DFT-r2SCAN run on CaGa₂SiP₃N in Cm, no. 8 (remark: doubtful: the cell and its end members may not have kept one structure) finished: energy of mixing from CaGa2SiN4 and CaGa2SiP4 in the I-42m structure = 31.84 meV/atom
DFT-PBEsol run on CuAuZnPbSe₄ in I4̄, no. 82 finished: volume = 24.8 Å³ per atom
DFT-HSE06 run on YLuPdZnO₆ in R3, no. 146 finished: formation energy = -2.19 eV per atom
DD-r2SCANH run on MgAs₂O₆ in P3̄1m, no. 162, -2.4% uniaxial deformation along [112̄0] finished: calculated band gap = 7.31 eV